Calculated properties

With r²SCAN, we obtain for cubic Li<sub>2</sub>Au (Fm-3m) a minimum plasma energy over polarizations of 5.27 eV, an α<sub>sol</sub> (flat surface) of 31 %, a quasi-static Q<sub>LSPR</sub> (−ε<sub>1</sub>/ε<sub>2</sub>) at 633 nm of 2.07, a R(633 nm) of 77 % and a visible light transmittance of a film 10 nm thick of 68 %.